Computed values

LAK on r2SCAN geometries run on a-InGaZnO4 (low density, 5.53 g/cc), Ga atom (bonded to 4 O; 3.27 Å from the defect) at an O vacancy holding one H (charge +1; as H on metal; the missing O was bonded to 1 In, 2 Ga and 1 Zn; nearest metals Ga at 1.7 Å, In at 2.5 Å, Ga at 2.6 Å, Zn at 2.7 Å and Ga at 3.4 Å) (remark: such values missed their lab check; a learned potential made the glass) finished: quadrupole coupling C_Q of ⁷¹Ga = -16.2 MHz
LAK on r2SCAN geometries run on non-crystalline Ga2O3, Ga atom (neighbours O at 1.86, 1.87, 1.95 and 2.17 Å; H at 1.57 Å; nearest metal Ga at 2.85 Å; 1.58 Å from the defect) at interstitial H (charge -1; as H on metal; nearest metals Ga at 1.6 Å, Ga at 2.8 Å, Ga at 2.9 Å, Ga at 3.0 Å and Ga at 3.2 Å) (remark: such values missed their lab check; a learned potential made the glass; usually not the lowest form at this charge) finished: quadrupole coupling C_Q of ⁷¹Ga = -20.7 MHz, field-gradient asymmetry η = 0.83
DFT-r2SCAN run on a-In–Ga–Zn–O with cation ratio In:Ga:Zn = 2:1:1, Ga atom (bonded to 4 O; 2.51 Å from the defect) at interstitial H (charge +1; as a hydroxyl; nearest metals Ga at 2.5 Å, In at 2.6 Å, In at 2.6 Å, Zn at 2.8 Å and In at 2.9 Å) (remark: such values missed their lab check; a learned potential made the glass; the sign means little, as η is near 1) finished: quadrupole coupling C_Q of ⁷¹Ga = -18.1 MHz, field-gradient asymmetry η = 0.98
LAK on r2SCAN geometries run on amorphous indium gallium oxide with an atomic In:Ga ratio of 1:2, Ga atom (bonded to 4 O at 1.85 to 1.91 Å), quenched structure 1, no defects (remark: such values missed their lab check; a learned potential made the glass) finished: quadrupole coupling C_Q of ⁷¹Ga = 14.7 MHz
LAK on r2SCAN geometries run on a-In–Ga–Zn–O with cation ratio In:Ga:Zn = 1:3:2, Ga atom (bonded to 4 O; 3.45 Å from the defect) at an O vacancy holding two H (charge +2; as one H on metal and a hydroxyl; the missing O was bonded to 1 In, 1 Ga and 2 Zn; nearest metals Ga at 1.7 Å, Zn at 2.1 Å, Zn at 2.3 Å, In at 2.8 Å and Ga at 3.5 Å) (remark: such values missed their lab check; a learned potential made the glass) finished: quadrupole coupling C_Q of ⁷¹Ga = 18.4 MHz